We ran DD-r2SCAN on a Nb dopant on an Al site in alpha-aluminum oxide in R-3c (spin magnetic moments of 0 and 1 μB in charge states +2 and +1, respectively) and found that its configuration-coordinate difference ΔQ between the q = +2 and q = +1 equilibrium geometries is 1.17 amu^½ Å and its largest single-atom relaxation between charge states +2 and +1 is 0.11 Å.
When interstitial hydrogen near the SiO2/Si(110) heterointerface (d = 0.3 Å into Si from interface 1, 1-fold Si coordination for q = +1, 1-fold for q = -1) is calculated with HSE06 (remark: one site in one model; this method missed its lab check; includes rebonding), the configuration-coordinate difference ΔQ between the +1 and -1 charge states is 11.3 amu^½ Å.
When a La dopant on a Hf site in polar orthorhombic hafnia in Pca2_1 (spin magnetic moments of 1 and 0 μB in charge states 0 and -1, respectively) is calculated with r2SCAN (remark: the same atoms are lower as another defect), the configuration-coordinate difference ΔQ between the q = 0 and q = -1 equilibrium geometries is 2.76 amu^½ Å and the largest single-atom relaxation between charge states 0 and -1 is 0.20 Å.
We ran HSE06 on the C-Pt pair (C(Si)–Pt(Si)) in silicon-I (spin magnetic moments of 0 and 1 μB in charge states 0 and -1, respectively) and found that its configuration-coordinate difference ΔQ between the q = 0 and q = -1 equilibrium geometries is 1.41 amu^½ Å and its largest single-atom relaxation between charge states 0 and -1 is 0.08 Å.
We ran HSE06 on oxygen vacancy near the a-ZrO2/a-SiO2 interface (4.1 Å from interface 2 in a-SiO2, coordinated by 2 Si) (remark: one site in one model; not converged with the cell's size; this method missed its lab check; includes rebonding) and found that its configuration-coordinate difference ΔQ between the +2 and 0 charge states is 15.4 amu^½ Å.
We ran HSE06 on W_Ga point defect close to the interface of amorphous Al2O3 on amorphous InGa3Zn2O8 (0.6 Å from interface 1 in a-InGa3Zn2O8, coordinated by 4 O) (remark: one site in one model; one charge is only metastable; the glass itself may hold the carrier; includes a wider rearrangement of the stack; a lower state of another sort isn't counted; not converged with the cell's size; includes rebonding) and found that its configuration-coordinate difference ΔQ between the +3 and +1 charge states is 22.8 amu^½ Å.
When P on Si's site next to a vacancy of N in β-Si3N4 in P63/m (on the N site with 3 Si neighbours at a mean 1.74 Å, net spin 1 μB at charge -1 and 0 μB at charge -2) is calculated with r2SCAN (remark: one charge is never the lowest (negative U)), the configuration-coordinate difference ΔQ between the q = -1 and q = -2 equilibrium geometries is 2.65 amu^½ Å and the largest single-atom relaxation between charge states -1 and -2 is 0.35 Å.
When the P-H pair (P(Si)–H(i)) in alpha-quartz silica in P3_221 (spin magnetic moments of 1 and 0 μB in charge states -1 and -2, respectively, metastable in charge state -1) is calculated with HSE06 (remark: one charge is never the lowest (negative U); the pair isn't bound at some charges), the configuration-coordinate difference ΔQ between the q = -1 and q = -2 equilibrium geometries is 4.02 amu^½ Å and the largest single-atom relaxation between charge states -1 and -2 is 0.40 Å.
We ran r2SCAN on a Sn-vacancy complex (Sn(C)–V(C)) in diamond (carbon) (spin magnetic moments of 2 and 1 μB in charge states 0 and -1, respectively) and found that its configuration-coordinate difference ΔQ between the q = 0 and q = -1 equilibrium geometries is 0.12 amu^½ Å and its largest single-atom relaxation between charge states 0 and -1 is 0.01 Å.
We ran r2SCAN on a B-on-N antisite defect in h-boron nitride (spin magnetic moments of 1 and 0 μB in charge states +1 and 0, respectively) and found that its configuration-coordinate difference ΔQ between the q = +1 and q = 0 equilibrium geometries is 9.22 amu^½ Å and its largest single-atom relaxation between charge states +1 and 0 is 0.76 Å.
We ran HSE06 on a vacant O site near the interface between SiO2 and relaxed Si0.25Ge0.75(001) (4.0 Å from interface 1 in a-SiO2, coordinated by 2 Si) (remark: one site in one model; one charge is only metastable; not converged with the cell's size; this method missed its lab check; includes rebonding) and found that its configuration-coordinate difference ΔQ between the +2 and 0 charge states is 14.7 amu^½ Å.
We ran HISS on an Au dopant on a Si site in 3C-silicon carbide (spin magnetic moments of 1 and 2 μB in charge states +2 and +1, respectively) and found that its configuration-coordinate difference ΔQ between the q = +2 and q = +1 equilibrium geometries is 0.80 amu^½ Å and its largest single-atom relaxation between charge states +2 and +1 is 0.05 Å.
When the Mo-vacancy pair (Mo(In)–V(In)) in cubic indium(III) oxide (on In bonded to 6 O at 2.19 Å on average and In bonded to 6 O at 2.19 Å on average, magnetization 1 μB per cell at charge +3 and 0 μB per cell at charge +2) is calculated with r2SCAN (remark: one charge is never the lowest (negative U)), the configuration-coordinate difference ΔQ between the q = +3 and q = +2 equilibrium geometries is 3.39 amu^½ Å and the largest single-atom relaxation between charge states +3 and +2 is 0.13 Å.
When a C dopant on an O site in tetragonal rutile tin dioxide (spin magnetic moments of 1 and 0 μB in charge states +5 and +4, respectively, metastable in charge state +4) is calculated with r2SCAN (remark: it has rearranged away from the named sites; one charge is never the lowest (negative U); the same atoms are lower as another defect; an unsure charge correction), the configuration-coordinate difference ΔQ between the q = +5 and q = +4 equilibrium geometries is 4.12 amu^½ Å and the largest single-atom relaxation between charge states +5 and +4 is 0.23 Å.
When a Bi dopant on a Si site in sinoite (disilicon dinitride oxide) (spin magnetic moments of 0 and 1 μB in charge states +1 and 0, respectively) is calculated with HISS, the configuration-coordinate difference ΔQ between the q = +1 and q = 0 equilibrium geometries is 4.20 amu^½ Å and the largest single-atom relaxation between charge states +1 and 0 is 0.43 Å.
When the H-O pair (H(i)–O(i)) in β-gallium(III) oxide (spin magnetic moments of 1 and 0 μB in charge states 0 and -1, respectively, metastable in charge state 0) is calculated with HISS (remark: one charge is never the lowest (negative U)), the configuration-coordinate difference ΔQ between the q = 0 and q = -1 equilibrium geometries is 5.22 amu^½ Å and the largest single-atom relaxation between charge states 0 and -1 is 0.56 Å.
We ran HSE06 on interstitial oxygen near the interface of SiO2 with Si0.5Ge0.5(001) pseudomorphically strained to Si (Si0.5Ge0.5 side of interface 1, 0.1 Å in, coordinated by 2 Si when charged 0 and by 2 Si when charged -2) (remark: one site in one model; one charge is only metastable; its rebonding leaves an atom further out short of a bond; this method missed its lab check; includes rebonding) and found that its configuration-coordinate difference ΔQ between the 0 and -1 charge states is 15.8 amu^½ Å.
When C on O's site next to interstitial H in HfZrO4 in Pc (on the O site with 2 Hf + 2 Zr neighbours at a mean 2.19 Å, net spin 1 μB at charge 0 and 0 μB at charge -1, in a metastable form at charge 0) is calculated with r2SCAN (remark: one charge is never the lowest (negative U)), the configuration-coordinate difference ΔQ between the q = 0 and q = -1 equilibrium geometries is 2.67 amu^½ Å and the largest single-atom relaxation between charge states 0 and -1 is 0.20 Å.
When V_Si close to the interface between nitrided SiO2 and the polar faces of 4H-SiC (3.2 Å into the 4H-SiC from interface 1, the Si face, (0001), of 4H-SiC against nitrided SiO2, at a site bonded to 4 C) is calculated with HSE06 (remark: one site in one model; the defect moves or rebonds away from this site; a broken-symmetry spin state; this method missed its lab check; includes rebonding), the configuration-coordinate difference ΔQ between the 0 and -2 charge states is 10.6 amu^½ Å.
When Tc on Ti's site in tetragonal SrTiO3 in I4/mcm (net spin 0 μB at charge +3 and 1 μB at charge +2) is calculated with HISS (remark: depends on the cell's size; may include a distortion of the host itself), the configuration-coordinate difference ΔQ between the q = +3 and q = +2 equilibrium geometries is 1.99 amu^½ Å and the largest single-atom relaxation between charge states +3 and +2 is 0.12 Å.
When Al_Ga point defect close to the interface of amorphous Al2O3 on amorphous InGaZnO4 (0.3 Å from interface 2 in a-InGaZnO4, coordinated by 5 O) is calculated with HSE06 (remark: one site in one model; a metastable level; the glass itself may hold the carrier; involves a charge at which the stack's own anions bond to each other; not converged with the cell's size; this method missed its lab check; includes rebonding), the configuration-coordinate difference ΔQ between the +2 and +1 charge states is 20.2 amu^½ Å.